1. hexagonal Co3Ag [P-6m2]: MACE-MPA-0 (machine-learned potential) lowest optical phonon at the zone centre (negative if imaginary) 54.06 cm⁻¹
2. hexagonal Ti4GaSn [P-6m2]: GGA-PBEsol lowest optical phonon at the zone centre (negative if imaginary) 76.49 cm⁻¹